When the third transition state of Al-P bond oxidation in an Al(OH)₂(H₂O)-PH₂ cluster representing AlP, by H₂O₂ in water (3 further explicit waters, etchant at 1 mol/L, multistep oxidation; at this point: 2 H transfers) is calculated with ωB97M-V/SMD//B3LYP-D4, the Al-P Wiberg bond order (bond to the leaving group) is 0.31, the intrinsic atomic orbital charge on the central Al is 1.36 e and the intrinsic atomic orbital charge on the leaving P is 0.18 e.
We ran ωB97M-V/SMD//B3LYP-D4 on the initial intermediate of Al-P bond oxidation by H₂O₂ in the AlP cluster AlCl₂(H₂O)-PH₂ in water (3 further explicit waters, etchant at 1 mol/L, multistep oxidation; at this point: with the bond whole and no new group other than water on the metal) and found that its Al-P Wiberg bond order (bond to the leaving group) is 0.43, its intrinsic atomic orbital charge on the central Al is 1.11 e and its intrinsic atomic orbital charge on the leaving P is 0.22 e.